First-principles data

Q: What does r2SCAN meta-GGA give for a neutral Sb vacancy in In₄GaP₃Sb₂ [I4̄m2] (30-atom cell)?
A: The theoretical largest energy gap near the Fermi level is 0.572 eV and the theoretical occupied-unoccupied gap is 0.000 eV.

Q: What does mBEEF give for the (112̄0) facet of KTlCl₂ [R3m] (4.3 Å film)?
A: The electron affinity χ is 1.72 eV.